First-principles data

At the SevenNet-l3i5 (machine-learned potential) level, BAlAsBi (P3m1) (at the lattice parameters of BAlAsSb) shows a lowest Γ-point phonon frequency excluding acoustic modes (imaginary reported as negative) of 66.32 cm^-1. According to DFT (LDA), Ag$_{3}$Cu$_{2}$NiSn$_{2}$ (R3m) has a V/N of 15.6 Å³/atom. According to PBE+D3(BJ), In6Ga2Se5S3 (P3m1) (-1.5% uniaxial strain along [1-100]) has an average lateral strain of 0.411 %. According to DFT-PBEsol, LiNiGaCl$_{6}$ (P-31c) (remark: not the ground state) has a V/N of 18.6 Å³/atom.